Calculated properties

SrMg₂Ta₂O₈ in R3m | HSE06 | theoretical smallest direct gap 5.042 eV
K₅CuO₂Te in P4/mmm | SevenNet-0 (machine-learned potential) (remark: without LO-TO splitting) | highest zone-center phonon 635 cm-1
Co₂LiSi in Fm3̄m, keeping the Co₂FeSi lattice | LDA | bulk modulus 145 GPa
Fe₅PtNi₆ in Immm | PBEsol | magnetic moment 1.45 μB/atom
AlGeTe₃ in P3̄1m | HSE06 | theoretical band gap 1.66 eV
BaIrGeO₆ in P312, +1% (0001) biaxial strain | r2SCAN | magnetic moment 0.33 μB/atom
BaFeNiP₂ in F222 | r2SCAN | volume 18.6 Å³/atom
ordered CdAlSi₀.₅Ge₀.₅O₄F in C2 | TPSS (remark: doubtful: it includes the strain energy of another functional's geometry) | formation energy -2.41 eV/atom
PdRu₈ in I4/mmm | PBEsol | density of states within about 0.2 eV of the Fermi level 1.053 states/eV per atom | shear modulus (Hill average) 192.0 GPa | Young's modulus (Hill average) 479.9 GPa | elastic constant C11 593.2 GPa | elastic constant C12 133.5 GPa | elastic constant C13 230.5 GPa
Zn₂MoO₄ in C2/c | r2SCAN | volume 13.3 Å³/atom
Ag₂HgGeS₂Se₂ in Fmm2 | PBEsol | volume 24.1 Å³/atom
RuCo3Ni4Ge4 in P3m1 | PBEsol+DMFT | theoretical band gap 0.00 eV
TaAl₈ in I4/mmm | optB86b-vdW | density of states within about 0.2 eV of the Fermi level 0.566 states/eV per atom
PbB2F8 in P-3m1 | DD-r²SCANH | theoretical band gap 10.01 eV
SrScAgTe₃ in P2₁/m | PBE0 | theoretical smallest direct gap 1.811 eV
AlB₄N₃P₂ in R3m | PBEsol | volume 9.1 Å³/atom